We ran HSE06 on r²SCAN geometries on an O atom (bonded to 1 In, 1 Ga and 2 Zn; 2.49 Å from the defect) at interstitial H (charge +1; as a hydroxyl; nearest metals Ga at 2.4 Å, Zn at 2.5 Å, Zn at 2.7 Å, Zn at 2.8 Å and Ga at 3.0 Å) in glassy InGaZnO₄ (remark: such values missed their lab check; a learned potential made the glass) and found that its NQCC C_Q for ¹⁷O is -3.09 MHz.

When the gas-phase dissociation GaMe(NHMe) → GaMe + NHMe is calculated with B2GP-PLYP-D3(BJ)//ωB97X-D3(BJ) (remark: not checked against measurements), the bond dissociation energy (BDE) at 0 K is 1.87 eV.

We ran rev-vdW-DF2 on SiHCl₃/Mo₅Si₃(110) (Si-terminated) (remark: this method missed its lab check) and found that its binding energy to the surface (negative if bound) is -0.38 eV and its energy of formation from HCl(g), SiH₄(g) and H₂(g) is -2.80 eV.

When the gas-phase reaction GeMe2(OMe)2 → GeMe2(OMe) + OMe is calculated with CCSD(T)//PBE0-D3(BJ) (remark: not checked against measurements), the bond dissociation enthalpy (BDE) at 298 K is 405.2 kJ/mol.

We ran PBEsol at r²SCAN's lattice on a pair made of interstitial hydrogen and a magnesium monovacancy in MgO (charge -1, C4v symmetry, local vibrational mode: the highest of 2, mainly a stretch of O-H) and found that its ω_harm is 3301 cm⁻¹.

When the C vacancy at the C-core 90° Shockley partial in the basal plane of hexagonal SiC in No. 186 (4H polytype, Burgers vector 1/3⟨1-100⟩, line along ⟨11-20⟩, glide plane (0001), core structure: glide set, with the double-period reconstruction, one defect per 12.3 Å of line) is calculated with HSE06 on r²SCAN geometries (remark: not checked against measurements), the ε(+1/0) − E_VBM in the bulk is 1.73 eV, the ε(0/-1) − E_VBM in the bulk is 2.73 eV and the ε(-1/-2) − E_VBM in the bulk is 2.74 eV.

We ran rev-vdW-DF2 on Ir(EtCp)(cod) adsorbed on Ir(111) precovered with 7.4 O per nm² (1.61 nm² cell, cod: 1,5-cyclooctadiene) (remark: this method missed its lab check on clean surfaces; includes a transfer of charge that depends on the cell, and is probably overstated) and found that its binding energy to the surface (negative if bound) is -1.34 eV.

When an N atom (in C8H25N4Ti, which has no bond to the surface; bonded to 2 C and Ti; one of 3 alike) of reacted Ti(NMe2)4 (turned into C8H25N4Ti (with H from the slab, with no bond to the surface)) on Ru(0001), with a full layer of H in fcc hollows (coverage 0.99 per nm²) is calculated with RPBE ΔSCF on r²SCAN+rVV10 geometries (remark: its lab check passed, but had no case like this; other products may be lower; the hole is probably overscreened in this small cell; a charge-transfer final state, so the main line may lie higher), the N 1s XPS peak position on a Fermi-referenced binding-energy scale calibrated with one measured line is 399.02 eV.